| Compound | Space group | Case | Method | Remark | sum of Pt atomic spin populations [electrons] | sum of S atomic spin populations [electrons] | sum of Si atomic spin populations [electrons] |
|---|---|---|---|---|---|---|---|
| diamond cubic Si | Fd-3m | Pt on Si's site next to S on Si's site, charge -1, spin 1/2, about Cs symmetry | HSE | this charge is never the stable one | 0.24 | 0.02 | 0.74 |